HSE06 run on ordered ZnGa0.5Al0.5 [Pmma] finished: theoretical bandgap = 0.00 eV
PBEsol run on MnGe4Se5 [Immm] finished: magnetic moment = 0.50 μB per atom
PBEsol+D3(BJ) run on chalcopyrite CuAlS2, applied [100]–[001] shear of +4.5% finished: theoretical bandgap = 1.98 eV [experiment: unstrained CuAlS2 (chalcopyrite, I-42d): band gap = 3.49 eV]
HSE06 run on ordered GaP0.875Sb0.125 [I-42m], +1.6% (001) biaxial strain, out-of-plane dimension fixed finished: mean nearest-neighbour (NN) spacing = 2.408 Å, minimum distance from Sb to its nearest neighbors = 2.586 Å, longest Sb bond length in the first coordination shell = 2.586 Å
PET-OMat-S (machine-learned potential) run on InGa6As6Sb [R3m], at 8 GPa finished: cell volume per atom = 22.8 Å³ per atom
PBEsol run on Cs2PtF6 [P-3m1], +2.25% shear strain between [1-100] and [11-20] finished: energy relative to the unstrained structure = 0.605 meV atom⁻¹, tangential stress = 0.303 GPa
PET-OMat-S (machine-learned potential) run on Sn4S3Te [Cmmm] finished: cell volume per atom = 26.9 Å³ per atom
PBEsol run on La2Y4Li5Ag intermetallic [I4/mmm] finished: formation energy = 0.07 eV per atom
AM05 run on K2H2Te [C2/c] finished: isotropic shear modulus μ (Hill approximation) = 6.71 GPa, VRH Young's modulus = 17.24 GPa, Poisson's ratio (Voigt–Reuss–Hill average) = 0.285, aggregate compressional wave velocity VP = 3.002 km s⁻¹, transverse wave speed cT in a polycrystalline solid = 1.645 km s⁻¹
vdW-DF-C09 run on MoCo2Ni intermetallic [P4/mmm] finished: cell volume per atom = 11.2 Å³ per atom
PET-OMat-S (machine-learned potential) run on MnAu9Cu2 intermetallic [P4/mmm] finished: C44 = 31.17 GPa, Poisson's ratio (Voigt–Reuss–Hill average) = 0.422, aggregate compressional wave velocity VP = 3.162 km s⁻¹, transverse wave speed cT in a polycrystalline solid = 1.159 km s⁻¹, elastic Debye temperature θD = 153.1 K
PBEsol run on BaSrCa2Te8 [P422] finished: cell volume per atom = 32.6 Å³ per atom
PET-OMAD-S (machine-learned potential) run on ZrNb2MoSi4 [R-3m] finished: formation energy = -0.31 eV per atom
mBEEF run on SrCaIr3Rh intermetallic [R3m] finished: density of states within about 0.4 eV of the Fermi energy = 0.976 states/eV per atom
SCAN run on MgCd3SeTe3 [P3m1] finished: me* = 0.12 m0
r²SCAN+D3(BJ) run on magnesium tin zinc oxide Mg3Sn2ZnO6 [P4mm], at 6 GPa finished: cell volume per atom = 13.4 Å³ per atom